First-principles data

r²SCAN+rVV10 on rev-vdW-DF2 geometries gives an ordered monolayer of the alcohol C4H10O (R-OH → RO* + H*, R = butyl, H* on a surface anion) on bare α-Al2O3(1-102) (2.74 molecules per nm², 2 per cell) (remark: this kind of calculation missed its lab check; such changes were mostly too negative; protons moved, so the layer isn't quite the equation's product) a coating-induced work function change Δφ from the vacuum level shift under flat-band conditions of -1.31 eV.

r²SCAN+rVV10//rev-vdW-DF2 gives SiBr2N(CH3)2* → SiBrN(CH3)2* + Br* on the Si-terminated Mo5Si3(110) surface (remark: the same calculation in rev-vdW-DF2 missed its lab check) a barrier height from the adsorbed reactant to the transition state of 0.31 eV.

PBEsol on HSE06 geometries predicts that a Fe atom occupying a Zr lattice site in monoclinic ZrO2 (charge -2, spin 2, about C1 symmetry, nucleus: Zr with 7 O at 1.96 to 2.34 Å, 3.87 Å from the atom with the most spin) (remark: hardly checked against measurements for such a metal; the isotropic part lacks core polarization) has a ⁹¹Zr anisotropic hyperfine coupling constant b (A∥ = a + 2b) of -0.30 MHz.

DFT (LDA) gives the anatase polymorph of TiO2 with 1 Lu and 1 Ta incorporated substitutionally at Ti sites for every 16 formula units (lowest-energy configuration found, zero stress, SG Pm, ideal anatase axes a ≤ b, single-domain, 0 K, strain held fixed) (remark: the same calculation in r2SCAN+rVV10 missed its lab check) a large-signal permittivity along b over ±1 MV/cm of 63.2, an induced polarization ΔP along b at E = 1 MV/cm of 5.51 μC/cm² and a dielectric energy density at an applied field of 1 MV/cm in the b direction of 2.69 J/cm³.

HSE06 on r²SCAN geometries gives an O atom (bonded to 1 In and 2 Ga; 2.64 Å from the defect) at an O vacancy holding one H (charge -1; as H on metal; the missing O was bonded to 1 In and 2 Ga; nearest metals Ga at 1.6 Å, In at 1.7 Å, Ga at 2.2 Å, Ga at 3.3 Å and In at 3.4 Å) in amorphous In-Ga mixed oxide with a molar In-to-Ga ratio of 1:5 (remark: such values missed their lab check; a learned potential made the glass; metals trap two of the electrons, and in HSE06 such forms are almost never as stable as charge +1; includes a lasting rearrangement of the glass) a ¹⁷O quadrupole coupling constant (C_Q) of 6.11 MHz.

RPBE on r²SCAN geometries gives the recoil ejection of HfF4 from the surface of fluorinated monoclinic HfO2(-111), with 18.3 F per nm², then modified (O replaced by 2 F: 2.3 per nm²) (outward-normal kick to the whole HfF4 group incl. shared ligands, 3 Hf-F and 2 F-Hf bonds to the surface, Hf 1.52 Å below the highest atom, 1.31 nm² cell, 0 K) (remark: not checked against measurements) a neutral HfF4 removal energy at frozen geometry of 8.53 eV.

r²SCAN on r²SCAN+rVV10 geometries predicts that a surface O atom (bonded to 3 Cu, and to Al of the adsorbate; 0.4 Å below the adsorbate-free surface's top heavy atom) beside reacted AlMe2(OiPr) (split into C4H10AlO (on Cu and O) and CH3 (on O)) on Cu2O(111) (clean surface) (adsorption density 0.81 nm⁻²) (remark: another termination may be more stable; the surface is metastable, as it has a lower form; includes a rearrangement of the slab; other products may be lower) has an O Bader charge (ground state) of -1.31 e and a net Bader charge of the core-ionized oxygen atom, core-hole charge included of -0.85 e.

RPBE//r²SCAN+rVV10 predicts that the reaction I* + H* → HI(g) (recombinative desorption) at facing atoms of two dimer rows (Si-I and Ge-H) on Si(001)-(2×1), bare except at the reaction site (lateral cell area of 2.36 nm²) (remark: r2SCAN+rVV10 missed its lab check on barriers; a state with two lone dangling bonds may have a lower, spin-polarized form; no saddle was found) has an E_a of 1.47 eV.

DFT-PBEsol gives TaIr (Pmma) (remark: not checked against measurements; the lattice has imaginary phonons at 295 K in one or more functionals) a ρλ along the a axis at constant λ of 11.1 ×10⁻¹⁶ Ω m², a product of bulk resistivity and electron mean free path for current along b, with constant mean free path of 6.53 ×10⁻¹⁶ Ω m², a ρ₀λ product along c (constant mean free path approximation) of 9.54 ×10⁻¹⁶ Ω m² and a direction-averaged ρ₀λ product (constant mean free path approximation) of 8.63 ×10⁻¹⁶ Ω m².

LAK on r²SCAN geometries gives an O atom (bonded to 3 Ga; 3.27 Å from the defect) at an O vacancy with one H 2.1 Å away (charge -1; as H on metal; the missing O was bonded to 3 Ga; the metals nearest to the vacant site are Ga at 1.5 Å, Ga at 1.6 Å, Ga at 2.1 Å, Ga at 3.2 Å and Zn at 3.3 Å) in amorphous Ga-Zn mixed oxide with a molar Ga-to-Zn ratio of 5:1 (remark: such values missed their lab check; a learned potential made the glass; metals trap two of the electrons) a ¹⁷O quadrupole coupling constant (C_Q) of 4.12 MHz.

PBEsol ΔSCF on r²SCAN+rVV10 geometries predicts that a C atom (in C4H10OSi; bonded to 3 H and O) of the adsorbed product of the step O-H* + O-Si(nPr)(OMe)2* → (O)2Si(nPr)(OMe)* + MeOH (earlier: Si(nPr)(OMe)3 binds at O-H and loses OMe as MeOH) on a-SiO2 with OH coverage of 4.1 nm⁻² (adsorption density 0.69 nm⁻²) (remark: not checked against measurements; one small patch, and a learned potential made the glass; the surface is metastable, as it has a lower form; the product may have lower forms) has a core-level C 1s binding-energy shift (relative to C bonded to 3 H and O in gaseous Si(nPr)(OMe)3, a mean over 3 such atoms) of 0.28 eV.

rev-vdW-DF2//r²SCAN+rVV10 predicts that the etch step (*N)2(*NH)SiF + HF(g) + NH3(g) → (*N)2SiF2···*NH2 + NH3(g) (HF adding across the Si-N back bond (to *NH), with NH3 as the proton's relay) on β-Si3N4(0001) with 6.0 × 10^14 cm⁻² OH and 6.0 × 10^14 cm⁻² NH (A = 1.50 nm² per surface cell) (remark: r2SCAN+rVV10 missed its lab check on barriers; a lower path may exist; the surface is metastable, as it has a lower form) has an E_a from the adsorbed state of 1.66 eV, an apparent activation barrier relative to the separated reactants of 0.23 eV, a reverse reaction barrier with the products still adsorbed of 0.81 eV and an effective barrier including desorption, defined as the largest rise from any state to a later state of 1.72 eV.

PW6B95-D3(BJ)//ωB97X-D3(BJ) gives the gas-phase protolysis SiH2(N(CH3)2)(OH) + H2O → SiH(N(CH3)2)(OH)2 + H2 (remark: the same calculation in ωB97M-V missed its lab check on activation energies) a H(TS) − H(separated reactants) at 298 K on the singlet (S = 0) surface of 112.9 kJ/mol.

rev-vdW-DF2 predicts that adsorbed SiC(CH3)(CHC(CH3)(O))(O) on the (100) surface of rhodium has a minimum adsorbate–surface C–Rh distance of 2.14 Å, a minimum adsorbate–surface O–Rh distance of 2.07 Å, a minimum adsorbate–surface H–Rh distance of 1.91 Å, a minimum adsorbate–surface Si–Rh distance of 2.39 Å, a longest carbon-carbon bond length in the adsorbate of 1.52 Å and a longest C-O bond length in the adsorbate of 1.41 Å.

DFT-r2SCAN predicts that an As dangling-bond centre with one As, one Ga and one In neighbour near the interface of Al2O3 and As-terminated In0.5Ga0.5As(001) (1.3 Å into the In0.5Ga0.5As from interface 1, the upper As-terminated (001) face of In0.5Ga0.5As against Al2O3, total charge 0, reaction: As-H → bare As + H on a nearby anion) (remark: one path at one site in one model; the products have a lower arrangement; only H's modes are counted; not checked against measurements) has a ZPE correction to E_a,fwd with ordinary hydrogen (protium) of -0.067 eV, a zero-point correction to the forward migration or reaction barrier for ²H of -0.047 eV, a zero-point vibrational energy correction to the reverse activation barrier, ordinary hydrogen (¹H) of -0.163 eV, a ΔE_ZPE,rev (D) of -0.115 eV, a ΔE_ZPE (reaction, H) of 0.095 eV and a ZPE(final state) − ZPE(initial state), D isotope of 0.068 eV.

r²SCAN+rVV10 on r²SCAN geometries gives (001) cleavage through a layer of substitutional P on Si sites in MoSi2 (I4/mmm) (C11b structure with 2.44 P atoms per nm² (equivalently 1 per 4 2D primitive cells), neutral cell, separation between planes 1.33 Å apart, both cleavage faces terminated by Si) (remark: not checked against measurements) a change in relaxed ideal work of fracture per P atom (energy at the new surface minus that in the bulk, negative if embrittling) of -1.03 eV, a relative change in relaxed W_sep vs. the pure crystal of -7.3 % and a relaxed W_sep (total for the two surfaces) of 5.07 J/m^2.

G0W0@ωB97X-D3(BJ)//ωB97X-D3(BJ) predicts that gaseous SiH3OO (name: silylperoxyl radical) (remark: not checked against measurements) has a binding energy of occupied level 7, counted from the highest, with levels of like energy grouped of 15.3 eV, a binding energy of occupied level 8, counted from the highest, with levels of like energy grouped of 16.3 eV, a binding energy of occupied level 9, counted from the highest, with levels of like energy grouped of 16.7 eV, a binding energy of occupied level 10, counted from the highest, with levels of like energy grouped of 17.2 eV, a binding energy of occupied level 11, counted from the highest, with levels of like energy grouped of 19.4 eV and a binding energy of occupied level 12, counted from the highest, with levels of like energy grouped of 19.6 eV.

optB88-vdW//rev-vdW-DF2 predicts that Ti(C6H6)2* → Ti(C6H6)* + C6H6* on C54-TiSi2(111) (Si-terminated) with 3.9 N(CH3)2/nm² preadsorbed (lateral cell area: 1.82 nm²) (remark: the same calculation in rev-vdW-DF2 missed its lab check on clean surfaces' barriers; the barrier may be too high, as the path starts above the reactants' lowest state; the layer rearranges into a higher form than its reference, and a lower one may exist; the search may have missed a lower arrangement of the layer; DFT didn't follow the whole path) has a barrier height from the adsorbed reactant to the transition state of 1.90 eV and an energy of the activated complex relative to the reactant in the gas phase of 1.18 eV.

optB86b-vdW on r²SCAN geometries gives vacancy-mediated Sb diffusion in RuSi (Pm-3m) (substitutional on the Si site, paired with V_Si) (remark: not checked against measurements; activation energies built on it missed their lab check) a migration barrier in all three dimensions of 2.57 eV and a highest saddle-point energy for solute jumps, relative to the most stable solute–vacancy pair of 2.57 eV.

harmonic transition-state theory on r²SCAN+rVV10//rev-vdW-DF2 gives the reaction IrF6* → IrF5* + F* on Al/Ir-terminated IrAl(110) precovered with 3.9 Al per nm² (1.02 nm² cell) (remark: the same calculation in rev-vdW-DF2 missed its lab check on clean surfaces' barriers; only an estimate, as no saddle converged; may be too fast, as any rise to the separated fragments isn't counted) a log10 of the reaction probability per gas-surface collision at 300 °C of 0.0.

PBEsol on rescaled r²SCAN geometries predicts that one He atom captured by the N monovacancy in WN (Pm-3m) (He next to 5 N, including the vacancy's formation, He taken from He gas, removed N referred to the pure element) (remark: not checked against measurements; a site further from the vacancy may bind it more) has a solution energy without ZPE correction of 4.57 eV and an energy of dissolution (r2SCAN ZPVE included) of 4.69 eV.

DFT-r2SCAN predicts that w-Zn0.67Mg0.33O with 2.08% Zr and 2.08% compensating vacancies on the cation sublattice (σ = 0, Zn30Mg16ZrO48 SQS (one configuration), lowest path found for P reversal of 48 f.u., no constraint on the path) (remark: not checked against measurements) has a ferroelectric switching energy barrier of 30.8 meV per formula unit.

harmonic transition-state theory on RPBE//rev-vdW-DF2 gives the O-transfer step from adsorbed CC(O)CO to the Ir(100) surface, CC(O)CO* → CC(C)O* + O* a log10 k_fwd (s⁻¹) at 200 °C of -3.7, a log10 k_fwd (s⁻¹) at 300 °C of -1.0, a log10 k_fwd (s⁻¹) at 400 °C of 0.9 and a base-10 logarithm of the per-site reverse rate constant in s⁻¹ at 300 °C and unit coverages of 5.2.

DFT-r2SCAN predicts that an O atom (bonded to 1 Ga and 3 Zn; 3.14 Å from the defect) at an O vacancy holding two H (charge +2; as one H on metal and a hydroxyl; the missing O was bonded to 2 Ga and 1 Zn; nearest metals Ga at 1.8 Å, Zn at 2.2 Å, Ga at 2.9 Å, Zn at 3.1 Å and Ga at 3.2 Å) in amorphous Ga-Zn mixed oxide with a molar Ga-to-Zn ratio of 1:1 (remark: such values missed their lab check; a learned potential made the glass; the sign means little, as η is near 1) has a ¹⁷O quadrupole coupling constant (C_Q) of 1.93 MHz and a η_Q of 0.90.

LAK on r²SCAN geometries gives AlSb:Te (F-43m, N_Te = 2.7×10²⁰ cm⁻³, 1.56% of Sb sites) (regular array of uncharged dopant atoms, r2SCAN+rVV10-optimized cell of the undoped host, spin-orbit effects omitted) (remark: not checked against measurements) a doped-to-undoped band velocity ratio at the Fermi surface, corrected for supercell band folding of 0.98, an unfolded spectral weight at the Fermi level of 92 %, a contribution of tellurium orbitals to the band on the Fermi surface (FS) of 3.4 % and a Fermi-surface band character from the original atom on the dopant site, before substitution of 0.9 %.

DFT-r2SCAN predicts that the complex formed by interstitial Li and a Li atom occupying a Zn lattice site in ZnO (charge 0, atom: Li with 3 O at 1.81 to 1.96 Å, 1 Li at 2.07 Å and 4 Zn at 2.58 to 2.67 Å, part of the defect) has a net Bader charge on Li in the ground state of 0.84 e.

binary-encounter-Bethe (BEB) theory on G0W0 levels//ωB97X-D3(BJ) gives gaseous ScMe2 (name: dimethylscandium) (remark: not checked against measurements) a 8 eV total electron ionisation (EI) cross-section of 0.371 Å², a 10 eV total electron ionisation (EI) cross-section of 1.02 Å², a 12 eV total electron ionisation (EI) cross-section of 1.95 Å², a 15 eV total electron ionisation (EI) cross-section of 3.66 Å², a 20 eV total electron ionisation (EI) cross-section of 6.38 Å² and a 30 eV total electron ionisation (EI) cross-section of 9.72 Å².

LAK on r²SCAN geometries gives an O atom (neighbours Ga at 1.78 Å (which has 4 O), In at 2.14 Å (4 O), In at 2.16 Å (6 O); 2.72 Å from the defect) at an O vacancy holding one H (charge -1; as H on metal; the missing O was bonded to 3 Ga; nearest metals Ga at 1.6 Å, In at 2.2 Å, Ga at 2.3 Å, Ga at 2.9 Å and Ga at 3.4 Å) in amorphous In-Ga mixed oxide with a molar In-to-Ga ratio of 1:2 (remark: such values missed their lab check; a learned potential made the glass; metals trap two of the electrons, and in HSE06 such forms are almost never as stable as charge +1) a ¹⁷O quadrupole coupling constant (C_Q) of 4.02 MHz and a η_Q of 0.87.

HSE06 on r²SCAN geometries gives an In atom (bonded to 5 O; 3.46 Å from the defect) at interstitial H (charge +1; as a hydroxyl; nearest metals In at 2.6 Å, Ga at 2.7 Å, In at 2.7 Å, In at 2.8 Å and In at 2.8 Å) in amorphous In-Ga-Zn-O (In:Ga:Zn = 3:1:1) (remark: such values missed their lab check, which had only other elements; a learned potential made the glass) a nuclear quadrupole interaction constant C_Q(¹¹⁵In) of -188 MHz.

optB88-vdW//rev-vdW-DF2 predicts that the elementary step SiH3CH3* ⟶ CH3* + SiH3* on CoSi2(111) (Si termination) precovered with 6.3 CH2CHCH2/nm² (lateral cell area: 1.12 nm²) (remark: the same calculation in rev-vdW-DF2 missed its lab check on clean surfaces' barriers; the surface itself rearranges; the layer rearranges into a higher form than its reference, and a lower one may exist; the barrier may be too high, as the path starts above the reactants' lowest state; a structure isn't fully relaxed; the search may have missed a lower arrangement of the layer; the barrier may be too low, as DFT didn't follow the whole path) has an E_TS − E(separately adsorbed products) of 2.55 eV.

DFT-r2SCAN predicts that a Ga atom (bonded to 4 O; 2.88 Å from the defect) at an O vacancy holding one H (charge +1; as H on metal; the missing O was bonded to 2 Ga and 1 Zn; nearest metals Ga at 1.7 Å, Zn at 2.2 Å, Ga at 2.9 Å, Ga at 3.0 Å and Zn at 3.3 Å) in amorphous In-Ga-Zn-O (In:Ga:Zn = 1:2:1) (remark: such values missed their lab check; a learned potential made the glass; includes a lasting rearrangement of the glass) has a ⁷¹Ga C_Q of -15.8 MHz and a η_Q of 0.58.

r²SCAN+rVV10 gives the band of the umbrella of CH3 bonded to Ga (mixed with the umbrella of CH3 bonded to two Zn; one mode per cell) at the reacting site after the step AlMe2* → AlMe* + Me* (earlier: AlMe3 monomer dissociates at its bond to Me) on bare amorphous-InGaZnO4 surface (A_cell = 1.2 nm²) (remark: one small patch, and a learned potential made the glass; the product may have lower forms) a weight of the assigned motion in the band of 63 %.